{"compound": "CaCu4In", "space_group": "F-43m", "system": "neutral N interstitial, 24-atom cell", "method": "HSE12s", "DOS within ~0.4 eV of EF [states/eV per atom]": 0.300}
{"compound": "Sn2Te3", "space_group": "R-3m", "system": "neutral V_Te (3-fold site), simulation box of 35 atoms", "method": "r²SCAN+rVV10", "DOS within ~0.4 eV of EF [states/eV per atom]": 0.463}
{"compound": "ZrS", "space_group": "P4/nmm", "system": "P_S, 1-in-16 replacement", "method": "r2SCAN", "DOS within ~0.4 eV of EF [states/eV per atom]": 0.565}
{"compound": "Zr4O", "space_group": "R-3", "system": "neutral Zr_i, simulation box of 30 atoms", "method": "r²SCAN+SOC", "DOS within ~0.4 eV of EF [states/eV per atom]": 0.660}
{"compound": "SrPt2ZnIn", "space_group": "I-4m2", "system": "neutral V_Pt, simulation box of 25 atoms", "method": "r2SCAN", "DOS within ~0.4 eV of EF [states/eV per atom]": 0.425}
{"compound": "Ba3Ru2BiO9", "space_group": "P-3m1", "system": "N_O (next to 1 Ru), 1-in-18 replacement", "method": "WC", "DOS within ~0.4 eV of EF [states/eV per atom]": 0.565}
{"compound": "D022 NbAl3", "space_group": "I4/mmm", "system": "Mn_Nb, 1-in-9 replacement", "method": "r2SCAN", "DOS within ~0.4 eV of EF [states/eV per atom]": 0.171, "spin polarization near EF [%]": -1.41, "total spin moment ms of the cell [μB]": 2.229, "maximum site-projected spin moment [μB]": 2.955}
{"compound": "Hf2Se3", "space_group": "P-31c", "system": "neutral Hf vacancy (site 2 of 3), 40-atom cell", "method": "HSE06", "DOS within ~0.4 eV of EF [states/eV per atom]": 0.297}
{"compound": "β-W-type Nb3In", "method": "WC", "DOS within ~0.4 eV of EF [states/eV per atom]": 1.346}
{"compound": "Ca3NiGa3", "space_group": "P-1", "method": "r2SCAN", "DOS within ~0.4 eV of EF [states/eV per atom]": 0.607}
{"compound": "Sr2RuRhSi2", "space_group": "P-4m2", "method": "rev-vdW-DF2", "DOS within ~0.4 eV of EF [states/eV per atom]": 0.535}
{"compound": "LiTcF6", "space_group": "Fm-3m", "system": "neutral H_i, simulation box of 32 atoms", "method": "r²SCAN+rVV10", "DOS within ~0.4 eV of EF [states/eV per atom]": 0.969}
{"compound": "PdAu6", "space_group": "P4/mmm", "system": "neutral Pd vacancy, 28-atom cell", "method": "r²SCAN+D3(BJ)-ATM", "DOS within ~0.4 eV of EF [states/eV per atom]": 0.269}
{"compound": "W3VS7Te", "space_group": "P1", "method": "rVV10", "remark": "doubtful: it relaxed to a cell whose proportions differ from the given one's by over 8%", "DOS within ~0.4 eV of EF [states/eV per atom]": 0.367}
{"compound": "Pd5Al6", "space_group": "C2/m", "system": "Zn_Al (12-fold site), 1-in-30 replacement", "method": "GAM", "DOS within ~0.4 eV of EF [states/eV per atom]": 0.337}
{"compound": "CrMnPd6", "space_group": "P4/mmm", "method": "PBEsol", "DOS within ~0.4 eV of EF [states/eV per atom]": 1.163, "spin polarization near EF [%]": 37.84, "maximum site-projected spin moment [μB]": 3.889}